First-principles data

Crystal & Space group & Case & Functional & Remark & Result \\
\hline
Ca$_{2}$AuCu$_{3}$Ge$_{4}$ & P$\bar{4}$m2, #115 & neutral vacant Ca site, 30-site supercell & EV93 & - & density of states N(E) averaged over approximately E$_{F}$ ± 0.4 eV 0.426 states/eV per atom \\
Ca$_{5}$Mg & P4/mmm, #123 & - & MEAM (force field) & - & softest optical mode frequency at q = 0 (negative if unstable) 53.19 cm⁻¹ \\
BaMgAsH & P4/nmm, #129 & - & PBEsol & - & bulk modulus 39 GPa \\
tetragonal PbTiO3 & P4mm & V substituting for Ti, 12.5% V & r2SCAN & - & total magnetization of the cell 1 μ_B \\
Pd$_{5}$Au$_{2}$Al & I4/mmm, #139 & neutral vacant Pd site (next to 4 Al and 8 Pd), supercell size: 32 atoms, reference: pure elements & HSE06 & doubtful: it includes the strain energy of another functional's geometry & energy of formation 0.97 eV \\
alpha-NiMoO$_{4}$ & - & Ti atom occupying a Mo lattice site (site 1 of 2), 1 out of 4 & r²SCAN+rVV10 & - & ΔE$_{sub}$ -0.14 eV \\
Hf$_{3}$SiO$_{8}$ & Immm, #71 & - & TASK & doubtful & CBM effective mass 1.08 m_e \\
Sr3HfV2O9 & P-3m1 & - & LDA & - & density of states N(E) averaged over approximately E$_{F}$ ± 0.4 eV 0.300 states/eV per atom; largest atomic spin magnetic moment 0.001 μ_B \\
In$_{2}$GaTe$_{2}$Se & I4mm, #107 & - & v2-sregTM & - & density of states N(E) averaged over approximately E$_{F}$ ± 0.2 eV 0.462 states/eV per atom \\
SrCaPI & R3m, #160 & neutral vacant P site, 28-site supercell & r2SCAN & - & mean radial displacement of the defect's first coordination shell (positive outward) 0.087 Å; max. displacement of host atoms 0.131 Å \\
GaAl$_{4}$P$_{2}$As$_{3}$ & R3m, #160 & - & MGGAC & - & calculated largest eigenvalue gap in the neighborhood of the Fermi level 2.039 eV; calculated E$_{gap}$ (HOMO-LUMO) 2.039 eV \\
Ti$_{6}$Ni$_{7}$ & R$\bar{3}$m, #166 & - & LDA & - & calculated bandgap 0.00 eV \\
MgZn$_{7}$SeTe$_{7}$ & Cm, #8 & - & OFR2 & - & calculated largest eigenvalue gap in the neighborhood of the Fermi level 1.519 eV; calculated E$_{gap}$ (HOMO-LUMO) 1.519 eV \\
MgAu$_{5}$Al & P4/mmm, #123 & Ag atom occupying an Au lattice site (12-fold site), 1 out of 20 & PBEsol & - & density of states N(E) averaged over approximately E$_{F}$ ± 0.4 eV 0.287 states/eV per atom \\
U2PN2 & P-3m1 & (10-11) surface, 11.6 Å film & PBEsol & - & degree of spin polarisation around E$_{F}$ 56.03 % \\
Mg$_{6}$Ag$_{2}$Ga & P$\bar{3}$m1, #164 & - & r2SCAN & doubtful & density of states N(E) averaged over approximately E$_{F}$ ± 0.4 eV 0.265 states/eV per atom \\